First-principles data

According to PBE, a neutral Ga vacancy defect (Vac_Ga) (next to 4 P) in Ga6P3As2Sb (space group P3m1) (supercell of 36 atoms) (remark: doubtful: the moment doesn't fit the electron count, so bands are partly filled on this k-mesh) has a net spin moment of the cell of 0.556 μB and a largest spin moment on one atom of 0.089 μB.
At the r2SCAN level, P substituting for O in a sheet of SnO2 (7.14% P) shows a net spin moment of the cell of 1 μB and a largest spin moment on one atom of 0.326 μB.
According to r2SCAN, a Mn dopant on a Ru site (Mn_Ru) in RuS2 (space group Pnnm) (1 out of 8) has a net spin moment of the cell of 1 μB and a largest spin moment on one atom of 1.220 μB.
At the PBE level, a neutral N vacancy defect (Vac_N) (next to 3 Si) in GeSi5N8 (space group I-4) (supercell of 28 atoms) shows a net spin moment of the cell of 1 μB and a largest spin moment on one atom of 0.180 μB.
At the PBE level, a neutral O vacancy (site 5 of 5) in BaTiO3 (space group C2221) (30-atom cell) (remark: doubtful: the moment doesn't fit the electron count, so bands are partly filled on this k-mesh) shows a net spin moment of the cell of 1.437 μB and a largest spin moment on one atom of 0.232 μB.
At the r2SCAN+rVV10 level, a N dopant on an O site (N_O) (site 1 of 3) in B-Ta2O5 (space group C2/c) (doped with 10% nitrogen) shows a net spin moment of the cell of 1 μB and a largest spin moment on one atom of 0.543 μB.
At the PBEsol level, C substituting for N (site 2 of 2) in β-Si3N4 (space group P63/m) (12.5% C) shows a net spin moment of the cell of 0.991 μB and a largest spin moment on one atom of 0.339 μB.
According to LDA, a Te dopant on a Br site (Te_Br) in Cs2IBr (space group P4/mmm) (1 out of 8) has a net spin moment of the cell of 1 μB and a largest spin moment on one atom of 0.713 μB.
At the LDA level, As substituting for S in In2Ga2SSe3 (space group P3m1) (1 in 4) (remark: doubtful: the moment doesn't fit the electron count, so bands are partly filled on this k-mesh) shows a net spin moment of the cell of 0.543 μB and a largest spin moment on one atom of 0.097 μB.
According to PBEsol, the neutral Cl self-interstitial (Cl_i) in CdNa2Cl4 (space group Pbam) (supercell of 28 atoms) has a net spin moment of the cell of 1 μB and a largest spin moment on one atom of 0.360 μB.
According to HSE06, an I dopant on a Te site (I_Te) (site 3 of 4) in V3WS4Te4 (space group P3m1) (doped with 25% iodine) has a net spin moment of the cell of 2.324 μB and a largest spin moment on one atom of 1.442 μB.
According to PBEsol, a F dopant on an O site (F_O) (next to 1 Hf and 2 Ti) in TiHfO4 (space group C2) (doped with 5% fluorine) (remark: doubtful) has a net spin moment of the cell of 0.121 μB and a largest spin moment on one atom of 0.020 μB.
At the PBEsol level, neutral antisite Pt on the Ni sublattice (Pt_Ni) in L10 PtNi (supercell of 32 atoms) (remark: doubtful) shows a net spin moment of the cell of 15.86 μB.
According to LDA, a Ge dopant on an Al site (Ge_Al) in AlN (+2.4% (0001) epitaxial strain, dopant fraction 1/36) (remark: doubtful: the moment doesn't fit the electron count, so bands are partly filled on this k-mesh) has a net spin moment of the cell of 0.778 μB and a largest spin moment on one atom of 0.329 μB.
According to r2SCAN, a neutral S vacancy defect (Vac_S) in galena (PbS) (supercell of 32 atoms) has a net spin moment of the cell of 0.000 μB and a largest spin moment on one atom of 0.000 μB.
According to optB88-vdW, neutral antisite Sn on the S sublattice (Sn_S) (site 1 of 2) in PtSnS2Se2 (space group P3m1) (supercell of 24 atoms) (remark: doubtful) has a net spin moment of the cell of 0.450 μB and a largest spin moment on one atom of 0.053 μB.
At the LDA level, the neutral W self-interstitial (W_i) in MoWSe4 (space group P-3m1) (supercell of 36 atoms) (remark: doubtful) shows a net spin moment of the cell of 0.000 μB.
According to PBE, neutral antisite Te on the Ga sublattice (Te_Ga) (site 3 of 3) in a sheet of GaTe (supercell of 36 atoms) has a net spin moment of the cell of 1 μB and a largest spin moment on one atom of 0.166 μB.
According to PW91, a neutral Bi vacancy defect (Vac_Bi) (site 2 of 2) in a sheet of InBi2SbTe6 (supercell of 20 atoms) (remark: doubtful: the moment doesn't fit the electron count, so bands are partly filled on this k-mesh) has a net spin moment of the cell of 0.699 μB and a largest spin moment on one atom of 0.075 μB.
According to PBE+D4, a Te dopant on a Br site (Te_Br) in Al2Se2ClBr (space group Pmm2) (-1.2% biaxial strain in the (001) plane (indexed on the ordered cell), 1 in 4) (remark: doubtful: the moment doesn't fit the electron count, so bands are partly filled on this k-mesh) has a net spin moment of the cell of 0.777 μB and a largest spin moment on one atom of 0.296 μB.
According to PBEsol, a Hg dopant on an In site (Hg_In) in AlInCdO4 (space group R3m) (+1.5% biaxial strain in the (0001) plane (indexed on the ordered cell), 1 in 4) has a net spin moment of the cell of 0.999 μB and a largest spin moment on one atom of 0.152 μB.
According to r2SCAN+rVV10, a neutral Hf vacancy defect (Vac_Hf) in Hf3GeO8 (space group P-43m) (supercell of 24 atoms) has a net spin moment of the cell of 4 μB and a largest spin moment on one atom of 0.593 μB.
At the MS2 level, N substituting for C (next to 1 Si and 3 Ti) in TiSiC2 (space group R3m) (1 in 14) (remark: doubtful: the moment doesn't fit the electron count, so bands are partly filled on this k-mesh) shows a net spin moment of the cell of 0.842 μB and a largest spin moment on one atom of 0.086 μB.
According to WC, a neutral H interstitial in BiAsO4 (space group P21/c) (24-atom cell) has a net spin moment of the cell of 1 μB and a largest spin moment on one atom of 0.301 μB.
At the revPBE+D3(BJ) level, a neutral Ga vacancy (site 2 of 2) in Lu3GaO6 (space group R-3) (40-atom cell) shows a net spin moment of the cell of 3 μB and a largest spin moment on one atom of 0.295 μB.
At the PBEsol level, a P dopant on a S site (P_S) (next to 3 Sb) in a sheet of Bi2Sb2S3Te3 (1 out of 6) (remark: doubtful: the moment doesn't fit the electron count, so bands are partly filled on this k-mesh) shows a net spin moment of the cell of 0.777 μB and a largest spin moment on one atom of 0.068 μB.
According to optB88-vdW+U, a Fe dopant on a Ti site (Fe_Ti) in Ti2SrBaO6 (space group Pm) (1 out of 8) has a net spin moment of the cell of 2 μB and a largest spin moment on one atom of 1.988 μB.
According to LDA, substitutional Sb (Sb_S) in S (space group P3221) (1 out of 27) has a net spin moment of the cell of 1 μB and a largest spin moment on one atom of 0.280 μB.
At the PBEsol level, a S dopant on a P site (S_P) (next to 3 B and 1 Ga) in GaBP2 (space group P3m1) (+0.5% (0001) epitaxial strain, dopant fraction 1/18) (remark: doubtful: the moment doesn't fit the electron count, so bands are partly filled on this k-mesh) shows a net spin moment of the cell of 0.557 μB and a largest spin moment on one atom of 0.114 μB.
At the LDA level, a C dopant on a N site (C_N) (site 3 of 16) in Si9Ge3N16 (space group P1) (1 out of 16) shows a net spin moment of the cell of 1 μB and a largest spin moment on one atom of 0.221 μB.
According to r2SCAN, a N dopant on a C site (N_C) (next to 1 Si) in HfSiC2 (space group P3m1) (1 out of 16) has a net spin moment of the cell of 0.999 μB and a largest spin moment on one atom of 0.096 μB.
At the PBEsol level, a neutral Sc vacancy defect (Vac_Sc) in AlScCTe (space group R3m) (supercell of 28 atoms) shows a net spin moment of the cell of 3 μB and a largest spin moment on one atom of 0.174 μB.